We ran HSE06 on r2SCAN geometries on an In atom (neighbours O at 2.04, 2.07, 2.11 and 2.14 Å; nearest metal Ga at 3.26 Å; 2.46 Å from the defect) at an O vacancy (charge +1; the missing O was bonded to 3 In and 1 Ga; nearest metals Ga at 1.9 Å, In at 2.3 Å, In at 2.5 Å, In at 2.8 Å and In at 3.5 Å) in amorphous 10:1:1 indium-gallium-zinc oxide (remark: not checked against measurements; a learned potential made the glass; this method's Ga and In couplings were 30 to 70% too small in two measured radicals; the isotropic part lacks core polarization; this form is never the stable one in HSE06) and found that its isotropic ¹¹⁵In hyperfine coupling is 154 MHz, its principal ¹¹⁵In hyperfine value (smallest in size) is 142 MHz, its principal ¹¹⁵In hyperfine value (middle in size) is 144 MHz and its principal ¹¹⁵In hyperfine value (largest in size) is 176 MHz.

We ran HSE06 on r2SCAN geometries on an In atom (neighbours O at 2.07, 2.10, 2.13, 2.20, 2.28 and 2.62 Å; nearest metal Zn at 3.02 Å; 5.27 Å from the defect) at an O vacancy (charge +1; the missing O was bonded to 1 In, 1 Ga and 1 Zn; nearest metals Zn at 1.9 Å, Ga at 2.0 Å, In at 2.6 Å, Ga at 2.6 Å and In at 2.9 Å) in amorphous InGaZnO₄ (remark: not checked against measurements; a learned potential made the glass; it may ionize in a larger cell; this method's Ga and In couplings were 30 to 70% too small in two measured radicals; the isotropic part lacks core polarization; this form is never the stable one in HSE06) and found that its isotropic ¹¹⁵In hyperfine coupling is 132 MHz, its principal ¹¹⁵In hyperfine value (smallest in size) is 129 MHz, its principal ¹¹⁵In hyperfine value (middle in size) is 129 MHz and its principal ¹¹⁵In hyperfine value (largest in size) is 138 MHz.

When an In atom (neighbours O at 2.03, 2.07, 2.11 and 2.17 Å; nearest metal Ga at 3.24 Å; 4.17 Å from the defect) at an O vacancy (charge +1; the missing O was bonded to 1 In, 2 Ga and 1 Zn; nearest metals In at 2.0 Å, Ga at 2.0 Å, Zn at 2.5 Å, Ga at 2.5 Å and Ga at 3.5 Å) in amorphous 3:2:1 indium-gallium-zinc oxide is calculated with r²SCAN (remark: not checked against measurements; a learned potential made the glass; this method's Ga and In couplings were 30 to 70% too small in two measured radicals; the isotropic part lacks core polarization; this form is never the stable one in HSE06), the isotropic ¹¹⁵In hyperfine coupling is -36.4 MHz, the principal ¹¹⁵In hyperfine value (smallest in size) is -34.8 MHz, the principal ¹¹⁵In hyperfine value (middle in size) is -36.5 MHz and the principal ¹¹⁵In hyperfine value (largest in size) is -37.8 MHz.

When an In atom (neighbours O at 2.12, 2.19, 2.19, 2.23, 2.24 and 2.47 Å; nearest metal Zn at 3.09 Å; 4.97 Å from the defect) at an O vacancy (charge +1; the missing O was bonded to 3 In and 1 Zn; nearest metals Zn at 2.0 Å, In at 2.1 Å, In at 2.6 Å, In at 3.1 Å and Zn at 3.6 Å) in amorphous In-Ga-Zn oxide (In:Ga:Zn = 4:2:3) is calculated with r²SCAN (remark: not checked against measurements; a learned potential made the glass; it may ionize in a larger cell; this method's Ga and In couplings were 30 to 70% too small in two measured radicals; the isotropic part lacks core polarization; this form is never the stable one in HSE06), the isotropic ¹¹⁵In hyperfine coupling is 233 MHz, the principal ¹¹⁵In hyperfine value (smallest in size) is 228 MHz, the principal ¹¹⁵In hyperfine value (middle in size) is 229 MHz and the principal ¹¹⁵In hyperfine value (largest in size) is 242 MHz.

When an In atom (neighbours O at 2.15, 2.16, 2.19, 2.22, 2.27 and 2.29 Å; nearest metal Ga at 2.99 Å; 7.05 Å from the defect) at an O vacancy holding one H (charge 0; as H on metal; the missing O was bonded to 1 In and 2 Ga; nearest metals Ga at 1.9 Å, Ga at 1.9 Å, Zn at 3.0 Å, Ga at 3.1 Å and Ga at 3.2 Å) in amorphous In-Ga-Zn oxide (In:Ga:Zn = 1:2:1) is calculated with HSE06 on r2SCAN geometries (remark: not checked against measurements; a learned potential made the glass; this method's Ga and In couplings were 30 to 70% too small in two measured radicals; the isotropic part lacks core polarization; this form is never the stable one in HSE06), the isotropic ¹¹⁵In hyperfine coupling is 152 MHz, the principal ¹¹⁵In hyperfine value (smallest in size) is 148 MHz, the principal ¹¹⁵In hyperfine value (middle in size) is 148 MHz and the principal ¹¹⁵In hyperfine value (largest in size) is 159 MHz.

When an In atom (neighbours O at 2.08, 2.13, 2.16, 2.22 and 2.22 Å; nearest metal Zn at 3.22 Å; 2.46 Å from the defect) at an O vacancy (charge +1; the missing O was bonded to 2 In and 1 Ga; nearest metals Ga at 1.8 Å, In at 2.5 Å, In at 2.5 Å, Zn at 2.9 Å and Ga at 3.0 Å) in amorphous 2:3:1 indium-gallium-zinc oxide is calculated with HSE06 on r2SCAN geometries (remark: not checked against measurements; a learned potential made the glass; it may ionize in a larger cell; this method's Ga and In couplings were 30 to 70% too small in two measured radicals; the isotropic part lacks core polarization; this form is never the stable one in HSE06), the isotropic ¹¹⁵In hyperfine coupling is 436 MHz, the principal ¹¹⁵In hyperfine value (smallest in size) is 425 MHz, the principal ¹¹⁵In hyperfine value (middle in size) is 426 MHz and the principal ¹¹⁵In hyperfine value (largest in size) is 458 MHz.

When an In atom (neighbours O at 2.07, 2.09, 2.10, 2.17 and 2.38 Å; nearest metal Ga at 3.17 Å; 2.52 Å from the defect) at an O vacancy (charge +1; the missing O was bonded to 2 In and 2 Zn; nearest metals Zn at 1.9 Å, Zn at 2.0 Å, In at 2.4 Å, In at 2.5 Å and Ga at 3.3 Å) in amorphous 2:1:1 indium-gallium-zinc oxide is calculated with r²SCAN (remark: not checked against measurements; a learned potential made the glass; it may ionize in a larger cell; this method's Ga and In couplings were 30 to 70% too small in two measured radicals; the isotropic part lacks core polarization; this form is never the stable one in HSE06), the isotropic ¹¹⁵In hyperfine coupling is 214 MHz, the principal ¹¹⁵In hyperfine value (smallest in size) is 213 MHz, the principal ¹¹⁵In hyperfine value (middle in size) is 213 MHz and the principal ¹¹⁵In hyperfine value (largest in size) is 217 MHz.

When an In atom (neighbours O at 2.12, 2.16, 2.17, 2.22, 2.24 and 2.27 Å; nearest metal Zn at 3.23 Å; 4.0 Å from the defect) at interstitial H (charge 0; as H on metal; nearest metals Zn at 1.9 Å, In at 2.0 Å, Ga at 2.6 Å, In at 2.9 Å and Zn at 3.0 Å) in amorphous 3:1:2 indium-gallium-zinc oxide is calculated with LAK on r2SCAN geometries (remark: a learned potential made the glass; the structure isn't a minimum in HSE06; the isotropic part lacks core polarization; this form is never the stable one in HSE06), the isotropic ¹¹⁵In hyperfine coupling is -50.0 MHz, the principal ¹¹⁵In hyperfine value (smallest in size) is -49.5 MHz, the principal ¹¹⁵In hyperfine value (middle in size) is -49.6 MHz and the principal ¹¹⁵In hyperfine value (largest in size) is -50.9 MHz.

When an In atom (neighbours O at 2.05, 2.14, 2.18, 2.18, 2.25 and 2.51 Å; nearest metal Ga at 2.93 Å; 5.22 Å from the defect) at an O vacancy holding one H (charge 0; as H on metal; the missing O was bonded to 3 Ga; nearest metals Ga at 1.9 Å, Ga at 1.9 Å, Ga at 2.0 Å, Ga at 3.3 Å and Ga at 3.3 Å) in amorphous 1:3:2 indium-gallium-zinc oxide is calculated with r²SCAN (remark: not checked against measurements; a learned potential made the glass; it may ionize in a larger cell; this method's Ga and In couplings were 30 to 70% too small in two measured radicals; the isotropic part lacks core polarization; this form is never the stable one in HSE06), the isotropic ¹¹⁵In hyperfine coupling is 328 MHz, the principal ¹¹⁵In hyperfine value (smallest in size) is 324 MHz, the principal ¹¹⁵In hyperfine value (middle in size) is 324 MHz and the principal ¹¹⁵In hyperfine value (largest in size) is 335 MHz.

We ran LAK on r2SCAN geometries on an In atom (neighbours O at 2.03, 2.08 and 2.13 Å; nearest metal Zn at 2.66 Å; 3.22 Å from the defect) with the most spin in its sphere at an O vacancy holding one H (charge 0; as H on metal; the missing O was bonded to 3 Zn; nearest metals Zn at 1.6 Å, Zn at 1.7 Å, Zn at 2.8 Å, Zn at 3.1 Å and In at 3.2 Å) in amorphous In-Zn oxide (In:Zn = 1:2) (remark: not checked against measurements; a learned potential made the glass; the isotropic part lacks core polarization; this form is never the stable one in HSE06) and found that its isotropic ¹¹⁵In hyperfine coupling is 1801 MHz, its principal ¹¹⁵In hyperfine value (smallest in size) is 1700 MHz, its principal ¹¹⁵In hyperfine value (middle in size) is 1701 MHz and its principal ¹¹⁵In hyperfine value (largest in size) is 2001 MHz.

We ran r²SCAN on an In atom (neighbours O at 2.10, 2.16, 2.20, 2.21, 2.35 and 2.52 Å; nearest metal Zn at 3.12 Å; 4.36 Å from the defect) at an O vacancy (charge +1; the missing O was bonded to 1 In and 3 Zn; nearest metals Zn at 1.9 Å, Zn at 2.0 Å, Zn at 2.4 Å, In at 2.6 Å and Zn at 3.1 Å) in a-In-Zn-O (cation ratio In:Zn = 1:3) (remark: not checked against measurements; a learned potential made the glass; it may ionize in a larger cell; this method's Ga and In couplings were 30 to 70% too small in two measured radicals; the isotropic part lacks core polarization; this form is never the stable one in HSE06) and found that its isotropic ¹¹⁵In hyperfine coupling is 103 MHz, its principal ¹¹⁵In hyperfine value (smallest in size) is 102 MHz, its principal ¹¹⁵In hyperfine value (middle in size) is 102 MHz and its principal ¹¹⁵In hyperfine value (largest in size) is 104 MHz.

We ran LAK on r2SCAN geometries on an In atom (neighbours O at 2.12, 2.15, 2.17, 2.22, 2.39 and 2.54 Å; nearest metal Zn at 2.87 Å; 4.62 Å from the defect) at an O vacancy (charge +1; the missing O was bonded to 1 In and 2 Zn; nearest metals Zn at 2.0 Å, Zn at 2.3 Å, In at 2.3 Å, Ga at 3.3 Å and Ga at 3.5 Å) in amorphous 1:1:2 indium-gallium-zinc oxide (remark: not checked against measurements; a learned potential made the glass; it may ionize in a larger cell; the isotropic part lacks core polarization; this form is never the stable one in HSE06) and found that its isotropic ¹¹⁵In hyperfine coupling is 179 MHz, its principal ¹¹⁵In hyperfine value (smallest in size) is 176 MHz, its principal ¹¹⁵In hyperfine value (middle in size) is 177 MHz and its principal ¹¹⁵In hyperfine value (largest in size) is 182 MHz.

We ran HSE06 on r2SCAN geometries on an In atom (neighbours O at 2.04, 2.10, 2.13, 2.15 and 2.28 Å; nearest metal Zn at 2.91 Å; 2.52 Å from the defect) at interstitial H (charge 0; as H on metal; nearest metals Zn at 1.7 Å, In at 2.5 Å, Zn at 3.1 Å, In at 3.1 Å and In at 3.3 Å) in amorphous 5:1:6 indium-gallium-zinc oxide (remark: a learned potential made the glass; the structure isn't a minimum in HSE06; this method's Ga and In couplings were 30 to 70% too small in two measured radicals; the isotropic part lacks core polarization; this form is never the stable one in HSE06) and found that its isotropic ¹¹⁵In hyperfine coupling is -102 MHz, its principal ¹¹⁵In hyperfine value (smallest in size) is -89.0 MHz, its principal ¹¹⁵In hyperfine value (middle in size) is -107 MHz and its principal ¹¹⁵In hyperfine value (largest in size) is -109 MHz.

We ran HSE06 on r2SCAN geometries on an In atom (neighbours O at 2.15, 2.16, 2.18, 2.20, 2.22 and 2.27 Å; nearest metal In at 3.04 Å; 5.94 Å from the defect) at an O vacancy holding one H (charge 0; as H on metal; the missing O was bonded to 3 In and 1 Zn; nearest metals Zn at 2.1 Å, In at 2.1 Å, In at 2.2 Å, In at 2.4 Å and In at 3.4 Å) in amorphous In-Zn oxide (In:Zn = 5:1) (remark: not checked against measurements; a learned potential made the glass; it may ionize in a larger cell; this method's Ga and In couplings were 30 to 70% too small in two measured radicals; the isotropic part lacks core polarization; this form is never the stable one in HSE06) and found that its isotropic ¹¹⁵In hyperfine coupling is 46.1 MHz, its principal ¹¹⁵In hyperfine value (smallest in size) is 45.2 MHz, its principal ¹¹⁵In hyperfine value (middle in size) is 45.6 MHz and its principal ¹¹⁵In hyperfine value (largest in size) is 47.4 MHz.

We ran HSE06 on r2SCAN geometries on an In atom (neighbours O at 2.07, 2.10, 2.10, 2.16 and 2.26 Å; nearest metal In at 3.17 Å; 5.02 Å from the defect) at an O vacancy (charge +1; the missing O was bonded to 1 In and 2 Ga; nearest metals In at 1.5 Å, Ga at 1.8 Å, Ga at 3.5 Å, Ga at 3.5 Å and In at 3.5 Å) in a-In-Ga-O (cation ratio In:Ga = 1:1) (remark: not checked against measurements; a learned potential made the glass; this method's Ga and In couplings were 30 to 70% too small in two measured radicals; the isotropic part lacks core polarization; this form is never the stable one in HSE06) and found that its isotropic ¹¹⁵In hyperfine coupling is 47.7 MHz, its principal ¹¹⁵In hyperfine value (smallest in size) is 44.2 MHz, its principal ¹¹⁵In hyperfine value (middle in size) is 44.9 MHz and its principal ¹¹⁵In hyperfine value (largest in size) is 54.0 MHz.

When an In atom (neighbours O at 2.14, 2.19, 2.21, 2.25 and 2.34 Å; nearest metal Ga at 3.04 Å; 2.11 Å from the defect) at an O vacancy (charge +1; the missing O was bonded to 1 In and 2 Ga; nearest metals Ga at 1.7 Å, In at 2.1 Å, Ga at 2.4 Å, Ga at 2.7 Å and Ga at 3.5 Å) in a-In-Ga-O (cation ratio In:Ga = 3:1) is calculated with r²SCAN (remark: not checked against measurements; a learned potential made the glass; this method's Ga and In couplings were 30 to 70% too small in two measured radicals; the isotropic part lacks core polarization; this form is never the stable one in HSE06), the isotropic ¹¹⁵In hyperfine coupling is 1213 MHz, the principal ¹¹⁵In hyperfine value (smallest in size) is 1168 MHz, the principal ¹¹⁵In hyperfine value (middle in size) is 1170 MHz and the principal ¹¹⁵In hyperfine value (largest in size) is 1302 MHz.

When an In atom (neighbours O at 2.09, 2.09, 2.16 and 2.24 Å; H at 2.23 Å; nearest metal Ga at 2.83 Å; 2.1 Å from the defect) at an O vacancy holding one H (charge 0; as H on metal; the missing O was bonded to 2 In, 1 Ga and 1 Zn; nearest metals In at 2.0 Å, In at 2.1 Å, In at 2.5 Å, Zn at 2.6 Å and Ga at 3.2 Å) in amorphous 3:1:1 indium-gallium-zinc oxide is calculated with r²SCAN (remark: not checked against measurements; a learned potential made the glass; this method's Ga and In couplings were 30 to 70% too small in two measured radicals; the isotropic part lacks core polarization; this form is never the stable one in HSE06), the isotropic ¹¹⁵In hyperfine coupling is 1328 MHz, the principal ¹¹⁵In hyperfine value (smallest in size) is 1283 MHz, the principal ¹¹⁵In hyperfine value (middle in size) is 1286 MHz and the principal ¹¹⁵In hyperfine value (largest in size) is 1415 MHz.

We ran r²SCAN on an In atom (neighbours O at 2.07, 2.12, 2.15, 2.16 and 2.26 Å; nearest metal Zn at 3.14 Å; 6.0 Å from the defect) at an O vacancy holding one H (charge 0; as H on metal; the missing O was bonded to 1 In, 2 Ga and 1 Zn; nearest metals Ga at 1.8 Å, Zn at 2.1 Å, In at 2.3 Å, Ga at 2.5 Å and Ga at 3.5 Å) in amorphous 1:4:1 indium-gallium-zinc oxide (remark: not checked against measurements; a learned potential made the glass; it may ionize in a larger cell; this method's Ga and In couplings were 30 to 70% too small in two measured radicals; the isotropic part lacks core polarization; this form is never the stable one in HSE06) and found that its isotropic ¹¹⁵In hyperfine coupling is 105 MHz, its principal ¹¹⁵In hyperfine value (smallest in size) is 105 MHz, its principal ¹¹⁵In hyperfine value (middle in size) is 105 MHz and its principal ¹¹⁵In hyperfine value (largest in size) is 106 MHz.

When an In atom (neighbours O at 2.11, 2.18, 2.23, 2.23, 2.27 and 2.27 Å; nearest metal In at 3.15 Å; 4.1 Å from the defect) at an O vacancy (charge +1; the missing O was bonded to 2 In, 1 Ga and 1 Zn; nearest metals Ga at 1.8 Å, In at 2.3 Å, In at 2.4 Å, Zn at 2.5 Å and Ga at 3.2 Å) in amorphous In-Ga-Zn oxide (In:Ga:Zn = 2:1:3) is calculated with r²SCAN (remark: not checked against measurements; a learned potential made the glass; it may ionize in a larger cell; this method's Ga and In couplings were 30 to 70% too small in two measured radicals; the isotropic part lacks core polarization; this form is never the stable one in HSE06), the isotropic ¹¹⁵In hyperfine coupling is 182 MHz, the principal ¹¹⁵In hyperfine value (smallest in size) is 181 MHz, the principal ¹¹⁵In hyperfine value (middle in size) is 182 MHz and the principal ¹¹⁵In hyperfine value (largest in size) is 183 MHz.

When an In atom (neighbours O at 2.10, 2.15, 2.19, 2.23, 2.25 and 2.27 Å; nearest metal Ga at 2.99 Å; 4.2 Å from the defect) at an O vacancy (charge +1; the missing O was bonded to 4 In; nearest metals In at 2.1 Å, In at 2.1 Å, In at 2.4 Å, In at 2.4 Å and Ga at 3.8 Å) in a-In-Ga-O (cation ratio In:Ga = 2:1) is calculated with HSE06 on r2SCAN geometries (remark: not checked against measurements; a learned potential made the glass; it may ionize in a larger cell; this method's Ga and In couplings were 30 to 70% too small in two measured radicals; the isotropic part lacks core polarization), the isotropic ¹¹⁵In hyperfine coupling is 89.0 MHz, the principal ¹¹⁵In hyperfine value (smallest in size) is 86.0 MHz, the principal ¹¹⁵In hyperfine value (middle in size) is 87.0 MHz and the principal ¹¹⁵In hyperfine value (largest in size) is 95.0 MHz.

We ran HSE06 on r2SCAN geometries on an In atom (neighbours O at 2.08, 2.11 and 2.14 Å; nearest metal In at 3.39 Å; 2.0 Å from the defect) with the most spin in its sphere at an O vacancy (charge +1; the missing O was bonded to 3 In; nearest metals In at 2.0 Å, In at 2.1 Å, In at 2.9 Å, In at 3.2 Å and In at 3.7 Å) in a-In-Zn-O (cation ratio In:Zn = 2:1) (remark: not checked against measurements; a learned potential made the glass; it may ionize in a larger cell; this method's Ga and In couplings were 30 to 70% too small in two measured radicals; the isotropic part lacks core polarization; this form is never the stable one in HSE06) and found that its isotropic ¹¹⁵In hyperfine coupling is 4203 MHz, its principal ¹¹⁵In hyperfine value (smallest in size) is 4135 MHz, its principal ¹¹⁵In hyperfine value (middle in size) is 4140 MHz and its principal ¹¹⁵In hyperfine value (largest in size) is 4334 MHz.

We ran LAK on r2SCAN geometries on an In atom (neighbours O at 2.15, 2.16, 2.16, 2.19 and 2.29 Å; nearest metal In at 3.13 Å; 2.47 Å from the defect) at an O vacancy (charge +1; the missing O was bonded to 2 In, 1 Ga and 1 Zn; nearest metals Ga at 2.1 Å, In at 2.2 Å, In at 2.5 Å, Zn at 2.5 Å and In at 3.5 Å) in amorphous 5:1:3 indium-gallium-zinc oxide (remark: not checked against measurements; a learned potential made the glass; the structure isn't a minimum in HSE06; it may ionize in a larger cell; the isotropic part lacks core polarization; this form is never the stable one in HSE06) and found that its isotropic ¹¹⁵In hyperfine coupling is 631 MHz, its principal ¹¹⁵In hyperfine value (smallest in size) is 611 MHz, its principal ¹¹⁵In hyperfine value (middle in size) is 612 MHz and its principal ¹¹⁵In hyperfine value (largest in size) is 671 MHz.

We ran r²SCAN on an In atom (neighbours O at 2.09, 2.13, 2.16 and 2.20 Å; nearest metal Ga at 3.25 Å; 1.96 Å from the defect) with the most spin in its sphere at an O vacancy (charge +1; the missing O was bonded to 1 In and 2 Ga; nearest metals Ga at 1.8 Å, In at 2.0 Å, Ga at 2.5 Å, Ga at 3.4 Å and Ga at 3.5 Å) in a-In-Ga-O (cation ratio In:Ga = 1:5) (remark: not checked against measurements; a learned potential made the glass; this method's Ga and In couplings were 30 to 70% too small in two measured radicals; the isotropic part lacks core polarization) and found that its isotropic ¹¹⁵In hyperfine coupling is 3815 MHz, its principal ¹¹⁵In hyperfine value (smallest in size) is 3749 MHz, its principal ¹¹⁵In hyperfine value (middle in size) is 3754 MHz and its principal ¹¹⁵In hyperfine value (largest in size) is 3941 MHz.

We ran r²SCAN on an In atom (neighbours O at 2.06, 2.06, 2.07, 2.08 and 2.58 Å; nearest metal Zn at 3.00 Å; 3.68 Å from the defect) at an O vacancy holding two H (charge +1; as two H on metals; the missing O was bonded to 1 In and 3 Zn; nearest metals Zn at 1.8 Å, Zn at 1.9 Å, Zn at 2.1 Å, In at 2.6 Å and Ga at 3.2 Å) in amorphous In-Ga-Zn oxide (In:Ga:Zn = 1:1:4) (remark: a learned potential made the glass; this method's Ga and In couplings were 30 to 70% too small in two measured radicals; the isotropic part lacks core polarization; this form is never the stable one in HSE06) and found that its isotropic ¹¹⁵In hyperfine coupling is -29.1 MHz, its principal ¹¹⁵In hyperfine value (smallest in size) is -26.6 MHz, its principal ¹¹⁵In hyperfine value (middle in size) is -29.9 MHz and its principal ¹¹⁵In hyperfine value (largest in size) is -30.8 MHz.